Calculated properties

| crystal | symmetry | system | method | remark | result |
|---|---|---|---|---|---|
| 1T-PtSe₂ | P3̄m1, No. 164 | substitutional B on the Pt site (B_Pt), substitution level 1/9 | MS1 | doubtful: it includes the strain energy of another functional's geometry | substitution energy 2.62 eV |
| Cu₂VS₄ | P4̄2m, No. 111 | - | r2SCAN+D3(BJ) | - | density of states within about 0.2 eV of the Fermi level 0.772 states/eV per atom |
| CaNi₂Ga(101̄0) surface | P6₃/mmc, No. 194 | t_film = 7.1 Å | MACE-MPA-0 (machine-learned potential) | - | surface energy 1.39 J/m2 |
| Cs₄KRb₃Hg₄Te₄ | P222, No. 16 | - | HSE06 | - | theoretical band gap 2.45 eV |
| Mg₂RhGa | P6₃/mmc, No. 194 | - | HSEsol | - | density of states within about 0.4 eV of the Fermi level 0.455 states/eV per atom |
| La₂PdCuO₆ | - | (112̄0)-oriented slab, film thickness ~8 Å | HSE06 | doubtful | theoretical band gap 0.65 eV |
| TlO₃Br | R3m, No. 160 | - | MACE-MPA-0 (machine-learned potential) | doubtful: it relaxed to a cell whose proportions differ from the given one's by over 8% | volume 20.3 Å³/atom |
| Pt₃Al | I4/mcm, No. 140 | substitutional Na on the Al site (Na_Al), substitution level 1/8 | PBEsol | - | substitution energy 2.87 eV |
| CuGa₂PS₂ | I4̄m2, No. 119 | - | HSE06 | - | bulk modulus 81 GPa |
| MoNiGe | Pnma, No. 62 | - | OFR2 | doubtful: it includes the strain energy of another functional's geometry | formation energy -0.19 eV/atom |
| Ta₂MnSe₄ | P1̄, No. 2 | neutral Mn-site vacancy (V_Mn), simulation box of 28 atoms | PBEsol | - | mean outward shift of the defect site's first shell of neighbours -0.022 Å; largest shift of a host atom 0.102 Å |
| Au(0001) surface | R3̄m, No. 166 | t_film = 21.4 Å | r2SCAN | - | mean distance to the nearest neighbour 2.890 Å; distance between the film's outermost nuclei 19.36 Å; shortest distance between two atoms 2.890 Å |